{"compound": "Y3ScO6", "space_group": "R-3", "system": "Zr on Sc's site, site 3b at 0 0 0.5", "method": "hybrid DFT (HSE06)", "transition level above valence band (+1/0) [eV]": 5.33, "transition level below conduction band (+1/0) [eV]": 0.86, "transition level above valence band (0/-1) [eV]": 5.51, "transition level below conduction band (0/-1) [eV]": 0.68, "transition level above valence band (-1/-2) [eV]": 6.01, "transition level below conduction band (-1/-2) [eV]": 0.18}
{"compound": "rhombohedral FeCrO3 (01-12)", "space_group": "R-3", "system": "top layer 2 O, then Fe", "method": "r²SCAN+U", "surface energy [J/m2]": 1.5}
{"compound": "CsNaTiO3", "space_group": "Cmcm", "system": "interstitial H", "method": "r²SCAN with HSE06 band edges", "transition level above valence band (+1/0) [eV]": 3.90, "transition level below conduction band (+1/0) [eV]": 1.26}
{"compound": "monoclinic K2ZrGe2O7", "space_group": "C2/c", "system": "vacancy on the O sublattice (V(O)), Wyckoff position 4e (0, 0.14, 0.25), at the chemical potential limit most favorable to the defect", "method": "r²SCAN with HSE06 band edges", "remark": "further charges may be stable", "formation energy with Fermi level in mid gap [eV]": 0.52}